Calculated properties

Pb3SeTe2 (Immm); PET-MAD-S 1.6 (machine-learned potential); formation energy: -0.56 eV/atom
Zr2Cu3Ga (R-3m); r2SCAN+D3(BJ)-ATM; volume: 15.4 Å³/atom
Sr2Ga3Al4Si (P-4m2); MACE-MPA-0 (machine-learned potential) (remark: without LO-TO splitting); highest zone-center phonon frequency: 283 cm-1
CoAgSn4 (P4/mmm); DFT (PBEsol); bulk modulus: 79 GPa